DFT results

According to PBEsol+DMFT at 600 K with a fixed double counting, La₄Pd₃Pb₄ in R3 has a spectral weight on magnetic ions normalised to the total at the poorer edge of the DMFT energy gap, assigned 0 if there is no gap or a broad band sets it of 0.00 %.
At the PBEsol+DMFT at 600 K level, Ti₃CN₂ in P3̄m1 (double counting: following, bands: pbesol, kelvin: 600) shows a spectral weight on magnetic ions normalised to the total at the poorer edge of the DMFT energy gap, assigned 0 if there is no gap or a broad band sets it of 0.00 %.